Nb2PdSn (P4/mmm) / r2SCAN (remark: elastically unstable) / crystallographic density Dx 9.64 g/cc
La5Sn3N (C2/m, No. 12) / r2SCAN / crystallographic density Dx 6.62 g/cc
Y2Cu4Ge3Si (P-4m2) / r2SCAN / crystallographic density Dx 6.84 g/cc
Ba3Rh (C2/m, No. 12) / r²SCAN+rVV10 / crystallographic density Dx 4.49 g/cc
PZT 75/25 (I4mm, No. 107) / r2SCAN / crystallographic density Dx 7.85 g/cc
BaCu2SiS4 (I222, No. 23) / r2SCAN / crystallographic density Dx 3.91 g/cc
Cs2KAl3F12 (R-3m, No. 166) / r2SCAN (remark: elastically unstable) / crystallographic density Dx 3.77 g/cc
CoZn (P4/mmm, No. 123) / r2SCAN / crystallographic density Dx 8.56 g/cc
MnTeF2 (R-3m, No. 166) / r²SCAN+U+rVV10 (remark: elastically unstable) / crystallographic density Dx 4.46 g/cc
Sc4Mg5Zr4 (I4/m, No. 87) / r2SCAN / crystallographic density Dx 3.62 g/cc
HfZn2Al5 (C2/m, No. 12) / r2SCAN (remark: elastically unstable) / crystallographic density Dx 5.57 g/cc
Ba2IrPt3Sn4 (P-4m2, No. 115) / r2SCAN / crystallographic density Dx 10.6 g/cc
CeAuAl3 (I4mm) / r2SCAN / crystallographic density Dx 6.82 g/cc
BaPdAuIn2 (P4/nmm, No. 129) / r2SCAN / crystallographic density Dx 8.70 g/cc
caesium aluminium sulfate (P-3m1, No. 164) / r2SCAN / crystallographic density Dx 3.15 g/cc
Bi2InO4F (C2/m, No. 12) / r2SCAN (remark: elastically unstable) / crystallographic density Dx 9.08 g/cc
vanadium disulfide (Fmm2, No. 42) / r²SCAN+rVV10 / crystallographic density Dx 3.56 g/cc
Ca2CuN2 (I4/mmm, No. 139) / r2SCAN / crystallographic density Dx 3.70 g/cc
titanite-type CaGe2O5 (C2/c) / r2SCAN (remark: elastically unstable) / crystallographic density Dx 4.83 g/cc; vs observed: CaGe2O5 (phase not stated): density 4.86 g/cm³
BiSbS3 (C2/m, No. 12) / r²SCAN+rVV10 (remark: elastically unstable) / crystallographic density Dx 5.56 g/cc
Dy3Se4 (I-43d, No. 220) / r2SCAN / crystallographic density Dx 8.23 g/cc
K2Cd(N3)4 (C2/m, No. 12) / r2SCAN / crystallographic density Dx 2.49 g/cc
Ca2Mg4Zn (R-3m, No. 166) / r2SCAN (remark: elastically unstable) / crystallographic density Dx 2.27 g/cc
AmMo(PO4)2 (C2/m) / r²SCAN+U / crystallographic density Dx 5.69 g/cc / energy of formation including the spin-orbit interaction -2.693 eV/atom
KNb13O33 (C2/m) / r2SCAN / crystallographic density Dx 4.41 g/cc
UAsTe (I4/mmm) / r2SCAN / crystallographic density Dx 9.36 g/cc; vs observed: density 9.836 g/cm³ (UGeTe type, X-ray diffraction)
ScCo4In (F-43m) / r2SCAN / crystallographic density Dx 7.90 g/cc
molybdenum diselenide (P-6m2, No. 187) / r²SCAN+rVV10 (remark: elastically unstable) / crystallographic density Dx 6.23 g/cc; vs observed: MoSe2 (hexagonal, P63/mmc): density 6.9 g/cm³ (298 K)
Fe3NiAs8 (P2/m, No. 10) / r2SCAN / crystallographic density Dx 7.35 g/cc
HfTi2GaC (P4/mmm, No. 123) / r2SCAN / crystallographic density Dx 7.69 g/cc
LaBiO4 (I4_1/a, No. 88) / r2SCAN (remark: elastically unstable) / crystallographic density Dx 7.60 g/cc
Ba3Au4Zn2Al2 (P-3m1) / r2SCAN / crystallographic density Dx 7.72 g/cc